Calculated properties

[rVV10] In₆SSe₈ (Cm), neutral missing In atom (v_In) (site 2 of 6), 45-atom cell, from the pure elements (remark: doubtful: the cells may differ in a second way, such as a distortion that only some of them made, so their differences needn't come from the stated change): formation energy = 2.90 eV
[DFT (LDA)] cobalt silicide (Co₅Si) (P4/mmm), (1 0 1) face, 7.4 Å film (remark: doubtful: it includes the strain energy of another functional's geometry): surface energy = 3.09 J/m2
[DFT-PBEsol] barium lanthanum bismuth selenide (Ba₇LaBi₂Se₄) (P1), middle pair: density of states within about 0.4 eV of the Fermi level = 0.744 states/eV per atom, interaction energy of the pair (negative for attraction) = -0.064 eV
[rVV10] VS2N3Cl2 (P-1), P substituting for N (next to 1 S and 1 V), 8.33% P: theoretical gap between filled and empty levels = 0.235 eV
[HISS+SOC] InGaWO6 (P-421m), (100) surface, 7.0 Å film (remark: doubtful: the cells may differ in a second way, such as a distortion that only some of them made, so their differences needn't come from the stated change): theoretical band gap = 4.74 eV
[DFT (LDA)] beta-InSe (P63/mmc), Ir substituting for In, 1 in 16: theoretical gap between filled and empty levels = 0.000 eV
[DFT-PBEsol] RbMnO6I (P312), neutral H interstitial, 27-atom cell: net spin moment of the cell = 8 μB, largest spin moment on one atom = 2.179 μB
[SCAN+rVV10] (112̄0)-oriented NiAs-type BaO surface, 7.5 Å film: ionization energy = 1.99 eV; vs experiment: BaO (Fm-3m): ionisation energy 5 eV (photoemission threshold)
[r2SCAN+SOC] lanthanum oxide (La₂O) (P4/mmm), (1 1 0) face, 7.7 Å film (remark: doubtful): density of states within about 0.2 eV of the Fermi level = 0.828 states/eV per atom
[DFT-PBEsol] Ti4AlN3 (P63/mmc), Ni substituting for Ti (6-fold site), 4.17% Ni: theoretical gap between filled and empty levels = 0.000 eV
[DFT-PBEsol] intermetallic BaSr₂In₃ (P4/mmm): bulk modulus = 30 GPa
[DFT-PBEsol] Mg₂ZnCd₃Se₄Te₂ (Cm): mean electron effective mass = 0.10 m_e